At the r2SCAN meta-GGA level, WRe2OsN (P6_3mc) shows a density of 19.73 g/cm³, a cohesive energy of 7.36 eV/atom and a states at Fermi level of 0.424 per eV per atom.
According to r2SCAN meta-GGA, GeP2 (Cmc2_1) has a density of 3.15 g/cm³ and a cohesive energy of 3.56 eV/atom.
At the GGA-PBE level, ZnMnO3 (Pnma) shows a density of 5.92 g/cm³, an energy above competing phases of 96 meV/atom and a cohesive energy of 4.37 eV/atom.
In the lab, ThB6 (Pm-3m) shows a density of 6.99 g/cm³ (298 K). In the lab, ThB6 (cubic, Pm-3m) shows a cohesive energy of 6.26 eV per atom (atomization energy from thermochemical data at 298 K). At the GGA-PBE level, ThB6 (Pm-3m) (nonmagnetic calculation) shows a density of 7.11 g/cm³, a cohesive energy of 6.74 eV/atom and a states at Fermi level of 0.21 per eV per atom.
At the GGA-PBE level, PbPdF6 (R-3) shows a density of 4.99 g/cm³, an energy above competing phases of -66 meV/atom and a cohesive energy of 3.45 eV/atom.
According to r2SCAN meta-GGA, Na2Pd3S4 (Immm) has a density of 4.90 g/cm³, an energy above competing phases of -8 meV/atom and a cohesive energy of 3.69 eV/atom.
At the r2SCAN+U level, TlV(SO4)2 (C2/m) shows a density of 4.25 g/cm³ and an energy above competing phases of 7 meV/atom.
In the lab, LiMnP (LiMnP type, P4/nmm) shows a density of 3.05 g/cm³ (measured density). At the r2SCAN+rVV10 level, LiMnP (Fddd) shows a density of 3.23 g/cm³, an energy above competing phases of 19 meV/atom and a cohesive energy of 3.61 eV/atom.
At the r2SCAN meta-GGA level, NaAgAs (Cmcm) shows a density of 5.29 g/cm³, a cohesive energy of 2.48 eV/atom and a states at Fermi level of 0.495 per eV per atom.
In the lab, BaMnO3 (β, hexagonal, P63/mmc) shows a density of 6.07 g/cm³ (pycnometry). At the r2SCAN meta-GGA level, cubic BaMnO3 shows a density of 6.73 g/cm³, an energy above competing phases of 149 meV/atom and a cohesive energy of 5.23 eV/atom.
At the rev-vdW-DF2 level, LiZrNF2 (P3m1) shows a density of 4.15 g/cm³ and an energy above competing phases of 214 meV/atom.
According to r2SCAN meta-GGA, monoclinic Rb2KInF6 has a density of 3.88 g/cm³ and a cohesive energy of 4.00 eV/atom.
At the r2SCAN meta-GGA level, LuMgNi2P2 (P63/mmc) shows a density of 6.95 g/cm³, an energy above competing phases of 2 meV/atom, a cohesive energy of 4.68 eV/atom and a states at Fermi level of 0.36 per eV per atom.
According to r2SCAN meta-GGA, Ba4Hg5O8I2 (P-1) has a density of 6.70 g/cm³, an energy above competing phases of 46 meV/atom and a cohesive energy of 3.43 eV/atom.
At the r2SCAN+rVV10 level, RhO2H (P213) shows a density of 7.30 g/cm³, an energy above competing phases of 31 meV/atom and a cohesive energy of 4.50 eV/atom.
At the r2SCAN meta-GGA level, Mo3SI4 (C2/m) shows a density of 4.87 g/cm³ and a cohesive energy of 3.65 eV/atom.
At the GGA-PBE level, Ba2YbF6 (P-3m1) shows a density of 6.01 g/cm³, an energy above competing phases of 109 meV/atom, a cohesive energy of 5.09 eV/atom and a states at Fermi level of 0.21 per eV per atom.
At the r2SCAN+rVV10 level, GaSiS (R-3m) shows a density of 3.37 g/cm³, an energy above competing phases of 27 meV/atom and a cohesive energy of 4.13 eV/atom.
At the r2SCAN+U level, CuFeO(SO4) (C2/c) shows a density of 4.28 g/cm³.
According to r2SCAN meta-GGA, CdThF6 (Cmmm) has a density of 7.61 g/cm³ and a cohesive energy of 5.23 eV/atom.
In the lab, Mn2(SO4)3 (phase not stated) shows a density of 3.24 g/cm³ (288 K). At the r2SCAN+U level, Mn2(SO4)3 (Pbcn) shows a density of 3.08 g/cm³.
According to r2SCAN meta-GGA, LuCuMg3S5 (Imm2) has a density of 4.27 g/cm³ and a cohesive energy of 4.36 eV/atom.
At the r2SCAN meta-GGA level, Mn2ScO5 (Cmcm) shows a density of 4.28 g/cm³, an energy above competing phases of 57 meV/atom, a cohesive energy of 5.66 eV/atom and a states at Fermi level of 0.11 per eV per atom.
According to r2SCAN+rVV10, AgZnF4 (P2_1/c) has a density of 5.45 g/cm³, an energy above competing phases of 30 meV/atom and a cohesive energy of 3.35 eV/atom.
At the r2SCAN meta-GGA level, Lu3Ni2 (C2/m) shows a density of 10.38 g/cm³, an energy above competing phases of -1 meV/atom, a cohesive energy of 4.83 eV/atom and a states at Fermi level of 0.67 per eV per atom.
According to GGA-PBE, In2ZrF6 (C2/c) has a density of 3.38 g/cm³, an energy above competing phases of -24 meV/atom and a cohesive energy of 4.83 eV/atom.
According to r2SCAN+rVV10, RbMo2Br4Cl3 (P2/c) has a density of 4.28 g/cm³, an energy above competing phases of 26 meV/atom and a cohesive energy of 3.49 eV/atom.
According to r2SCAN+U, FeTaO4 (I4_1md) has a density of 7.47 g/cm³ and an energy above competing phases of 18 meV/atom.
At the GGA-PBE level, BeBC (P-3m1) shows a density of 2.67 g/cm³, an energy above competing phases of 304 meV/atom, a cohesive energy of 5.80 eV/atom and a states at Fermi level of 0.02 per eV per atom.
At the r2SCAN meta-GGA level, Ti2VN3 (I4/mmm) shows a density of 5.57 g/cm³, an energy above competing phases of 23 meV/atom, a cohesive energy of 6.46 eV/atom and a states at Fermi level of 0.33 per eV per atom.
At the r2SCAN meta-GGA level, CaCu2O3 (Pmmn) shows a density of 4.89 g/cm³, an energy above competing phases of 30 meV/atom and a cohesive energy of 4.63 eV/atom.
According to r2SCAN meta-GGA, Pr2AlRhO6 (R-3) has a density of 7.33 g/cm³ and an energy above competing phases of 22 meV/atom.